| Crystal | Case | Theory | Remark | Result |
|---|---|---|---|---|
| thermal ALD of NiSi on Ni/Si-terminated NiSi(111) from Ni(dmap)2, then SiH2Cl2 | doses: 10 Pa for 2 s then 100 Pa for 10 s, with 5 s purges, dmap: 1-dimethylamino-2-propoxide | a mean-field microkinetic model on RPBE//rev-vdW-DF2 (worse than guessing on published processes) | this model missed its lab check; the precursor already loosens a ligand as it lands; the model has no sink for the precursor's carbon, so any that stays limits growth; some by-products' volatility is assumed; saturation is unsure, as dense layers rebuild the surface; no growth of NiSi, with solid SiO2 favoured; that may be false, as this functional puts deposition too far uphill | net Ni deposition per ALD cycle at 300 °C 0.00 atoms/nm²; net Si deposition per ALD cycle at 300 °C 0.00 atoms/nm²; net Ni deposition per ALD cycle at 400 °C 0.00 atoms/nm²; net Si deposition per ALD cycle at 400 °C 0.00 atoms/nm² |
| thermal ALD of Ni on Ni(111) using NiCl2 and H2O | doses: 10 Pa for 2 s then 100 Pa for 10 s, with 5 s purges | a mean-field microkinetic model on r2SCAN+rVV10//rev-vdW-DF2 (worse than guessing on published processes) | this model missed its lab check; growth may be false or begin too cold, as the functionals may put it too far downhill; no growth of Ni, with solid NiCl2 favoured | net Ni deposition per ALD cycle at 100 °C 0.00 atoms/nm²; net Ni deposition per ALD cycle at 200 °C 0.00 atoms/nm² |